VMnIrAu (space group Pmmm) / LDA (remark: doubtful) / bulk modulus: 240 GPa
MgAl2Se4 (space group R-3m) / rev-vdW-DF2 / effective mass of electrons: 0.17 m_0
C5CrSi3W (space group P3m1), on the lattice of WTiSi3C5 / PBEsol / density of states within about 0.2 eV of the Fermi energy: 0.328 states/eV per atom / spin polarization P close to the Fermi level: -4.77 % / maximum spin magnetic moment on a single atom: 1.769 Bohr magnetons
GeHf2O8Si (space group I-4) / SevenNet-0 (machine-learned potential) / elastic stiffness coefficient c44: 75.37 GPa / Poisson's ratio from the Hill-averaged bulk and shear moduli: 0.323 / polycrystalline P-wave velocity: 6.613 km/s / polycrystalline shear wave velocity: 3.385 km/s / Debye temperature from elastic constants: 520.8 K